Calculated properties

perovskite strontium germanate by revPBE+D3 => formation energy per atom -2.24 eV/atom
In(OH)3 [R-3] by PBE => formation energy per atom -1.25 eV/atom; vs expt.: In(OH)3 (Im-3): formation enthalpy = -895 kJ/mol (298 K)